DFT results

Task: estimate the DFT (PBEsol) result for neutral $\mathrm{Sb_{i}}$ in Na$_{2}$Ti$_{2}$Sb$_{2}$O (space group I4/mmm) (35-atom supercell).
Answer: mean density of states in a window of roughly ±0.4 eV centred on E$_{F}$ 0.461 states/eV per atom

Q: What does DFT (PBE) give for P substituting for As in CuPt-ordered Ga2AsSb (space group R3m) (1 in 7) (remark: doubtful)?
A: The mean density of states in a window of roughly ±0.4 eV centred on E$_{F}$ is 0.040 states/eV per atom.

Q: What does DFT (PBEsol) give for TaNbVN$_{3}$ (space group P$\bar{6}$) (remark: doubtful)?
A: The mean density of states in a window of roughly ±0.4 eV centred on E$_{F}$ is 0.215 states/eV per atom.

Q: What does DFT (PBEsol) give for neutral $\mathrm{H_{i}}$ in Li$_{3}$Ag (space group Fm$\bar{3}$m) (32-atom supercell)?
A: The mean density of states in a window of roughly ±0.4 eV centred on E$_{F}$ is 0.347 states/eV per atom.

Q: What does DFT (PBE) give for neutral $\mathrm{V_{Zr}}$ in Hf$_{3}$ZrN$_{4}$ (space group Cmmm) (32-atom supercell)?
A: The mean density of states in a window of roughly ±0.4 eV centred on E$_{F}$ is 0.272 states/eV per atom.

Q: What does DFT (PBEsol) give for Pt (space group Fm$\bar{3}$m)?
A: The mean density of states in a window of roughly ±0.4 eV centred on E$_{F}$ is 1.430 states/eV per atom.

Task: estimate the DFT (PBEsol) result for $\mathrm{Sn_{Sb}}$ in famatinite Cu$_{3}$SbS$_{4}$ (space group I$\bar{4}$2m) (1 out of 4).
Answer: mean density of states in a window of roughly ±0.4 eV centred on E$_{F}$ 0.319 states/eV per atom

Q: What does DFT (PBE) give for neutral $\mathrm{V_{Fe}}$ in C15 ZrFe$_{2}$ (24-atom supercell)?
A: The mean density of states in a window of roughly ±0.4 eV centred on E$_{F}$ is 0.998 states/eV per atom, the spin polarisation near the Fermi level is -13.82 % and the max. atomic spin moment m$_{s}$ is 1.684 μ_B.

Q: What does DFT (PBE) give for $\mathrm{Ga_{Zn}}$ (next to 3 Sn and 7 Zn) in Zn$_{3}$Sn (space group Pmmn) (doped with 4.17% gallium)?
A: The mean density of states in a window of roughly ±0.4 eV centred on E$_{F}$ is 0.359 states/eV per atom.

Task: estimate the DFT (LDA) result for $\mathrm{Zr_{Ti}}$ (site 2 of 3) in TaTi$_{3}$Si$_{3}$Ge (space group Pmm2) (with 16.7% zirconium and -1.2% equibiaxial strain parallel to (001) in the ordered crystal's frame).
Answer: mean density of states in a window of roughly ±0.4 eV centred on E$_{F}$ 0.559 states/eV per atom

Task: estimate the DFT (PBEsol) result for $\mathrm{Pt_{Ni}}$ in tetrataenite (NiFe) (+0.75% equibiaxial strain parallel to (001), Pt doping level 12.5%).
Answer: mean density of states in a window of roughly ±0.4 eV centred on E$_{F}$ 0.793 states/eV per atom, spin polarisation near the Fermi level -33.00 %, cell spin magnetic moment 25.57 μ_B and max. atomic spin moment m$_{s}$ 2.597 μ_B

Q: What does DFT (PBE) give for $\mathrm{N_{O}}$ in Hf$_{2}$CO (space group R$\bar{3}$m) (doped with 14.3% nitrogen)?
A: The mean density of states in a window of roughly ±0.4 eV centred on E$_{F}$ is 0.271 states/eV per atom.

Q: What does DFT (r2SCAN) give for Cl substituting for S (next to 3 Ta) in TaMoS4 (space group P-6m2) (1 in 16)?
A: The mean density of states in a window of roughly ±0.4 eV centred on E$_{F}$ is 0.237 states/eV per atom.

Task: estimate the r2SCAN+D3(BJ)-ATM result for $\mathrm{In_{Si}}$ (site 1 of 2) in PtPdSi$_{2}$ (space group P2$_{1}$/m) (biaxially strained by -3% in the ordered crystal's own (010) plane, 1 out of 16).
Answer: mean density of states in a window of roughly ±0.4 eV centred on E$_{F}$ 0.202 states/eV per atom

Q: What does DFT (PBEsol) give for FeCo2Ni5 (space group Pm)?
A: The mean density of states in a window of roughly ±0.4 eV centred on E$_{F}$ is 1.148 states/eV per atom, the spin polarisation near the Fermi level is -58.23 % and the max. atomic spin moment m$_{s}$ is 2.575 μ_B.

Task: estimate the DFT (r2SCAN) result for $\mathrm{Bi_{Si}}$ (site 3 of 5) in PbSi$_{5}$Ge$_{6}$ (space group P3m1) (doped with 20% bismuth).
Answer: mean density of states in a window of roughly ±0.4 eV centred on E$_{F}$ 0.173 states/eV per atom

Q: What does DFT (PBE) give for In$_{2}$NAs (space group R3m) (biaxially strained by -2% in the ordered crystal's own (0001) plane)?
A: The mean density of states in a window of roughly ±0.4 eV centred on E$_{F}$ is 0.210 states/eV per atom.

Task: estimate the DFT (PBEsol) result for $\mathrm{O_{N}}$ (next to 3 Hf and 3 Zr) in HfZr$_{2}$N$_{3}$ (space group P$\bar{3}$m1) (1 out of 12).
Answer: mean density of states in a window of roughly ±0.4 eV centred on E$_{F}$ 0.329 states/eV per atom

Task: estimate the DFT (LDA) result for $\mathrm{Cd_{Al}}$ (next to 9 Al and 3 Cu) in CuAl$_{3}$ (space group P$\bar{3}$m1) (1 out of 27).
Answer: mean density of states in a window of roughly ±0.4 eV centred on E$_{F}$ 0.326 states/eV per atom

Q: What does DFT (PBEsol) give for neutral $\mathrm{V_{Sc}}$ in ScTaB$_{4}$ (space group Pmmm) (biaxially strained by -1.5% in the (001) plane ({10-10} in parent hexagonal indices), supercell of 24 atoms)?
A: The mean density of states in a window of roughly ±0.4 eV centred on E$_{F}$ is 0.167 states/eV per atom.

Task: estimate the DFT (PBE) result for $\mathrm{Ag_{Pb}}$ (site 1 of 3) in PbGe (space group P3m1) (1 out of 12).
Answer: mean density of states in a window of roughly ±0.4 eV centred on E$_{F}$ 0.410 states/eV per atom

Q: What does DFT (PBE) give for a neutral Ba vacancy in Ba2FeNbO6 (space group Amm2) (30-atom cell) (remark: not the ground state)?
A: The mean density of states in a window of roughly ±0.4 eV centred on E$_{F}$ is 0.133 states/eV per atom, the spin polarisation near the Fermi level is -0.09 %, the cell spin magnetic moment is 12.9 μ_B and the max. atomic spin moment m$_{s}$ is 3.476 μ_B.

Q: What does DFT (LDA) give for Sn$_{2}$GeSi (space group Pmm2) (+0.5% biaxial strain in the (001) plane, {001} in the parent tetragonal cell)?
A: The mean density of states in a window of roughly ±0.4 eV centred on E$_{F}$ is 0.102 states/eV per atom.

Task: estimate the DFT (PBE) result for ScRu2 (space group P63/mmc).
Answer: mean density of states in a window of roughly ±0.4 eV centred on E$_{F}$ 1.060 states/eV per atom